Simulation summary

Compound  Symmetry  System  Theory  net magnetization [Bohr magnetons per atom]
CoRuNi2Si4  Pm  -  TPSS  0.05
Ga2CrO5  Cmcm  -  r2SCAN meta-GGA  0.25
NbFeCoSi  #216  -1.5% [110] uniaxial strain  DFT (PBE)  0.49
Li5CoOF5  Cmmm  -  r2SCAN meta-GGA  0.24